According to r2SCAN+rVV10, a Ga atom (in C2H6GaN; bonded to N, and to 2 O of the surface) of the adsorbed product of the step O-Ga(NMe2)2* + H → O-Ga(NMe2)* + HNMe2 (earlier: Ga(NMe2)3 monomer binds at O-H and loses NMe2 as HNMe2) on (101) surface of α-cristobalite SiO2 with a single-silanol density of 4.9 nm⁻² (adsorption density 0.61 nm⁻²) (remark: the product may have lower forms) has a bond length Ga-N of 1.93 Å, a shortest bond length Ga-O (to the surface) of 1.82 Å, a longest bond length Ga-O (to the surface) of 2.21 Å and a height above the adsorbate-free surface's top heavy atom of 1.0 Å.